First-principles data

Q: What does B2GP-PLYP-D3(BJ)//ωB97X-D3(BJ) give for the gas-phase dissociative ionization e⁻ + CuCl(SMe2) → Cu(SMe2)⁺ + Cl + 2 e⁻ (remark: not checked against measurements)?
A: The thermodynamic threshold energy at 0 K is 10.59 eV.

Task: estimate the r2SCAN-D4//ωB97X-D3(BJ) result for the gas-phase dissociative electron attachment e⁻ + GaMe(NMe2)2 → Ga(NMe2)2 + CH3⁻ (remark: not checked against measurements).
Answer: thermodynamic threshold energy at 0 K 3.11 eV